Calculated properties

At the TASK level, VTe2H (R3m) shows an electron effective mass of 0.67 m_e.
According to DFT (LDA), BiSrO3 (R3) has an electron effective mass of 2.37 m_e.
At the HSE06+D3 level, a 2D sheet of TeSe2 (C2) (5-layer) shows an electron effective mass of 0.54 m_e.
According to DFT-r2SCAN, ZrHfSiGeO8 (I-4m2) has an electron effective mass of 2.15 m_e.
At the HLE16 level, Sn2SrCs2S4 (C2/m) (remark: doubtful) shows an electron effective mass of 0.64 m_e.
At the DFT-HSE06 level, CdBeSe2 (Pmn21) shows an electron effective mass of 0.18 m_e.
According to r²SCAN+rVV10, half-Heusler ZrNiGe (F-43m) has an electron effective mass of 0.70 m_e.
At the DFT-PBEsol level, Cd3LiRbO4 (Cm) shows an electron effective mass of 0.21 m_e.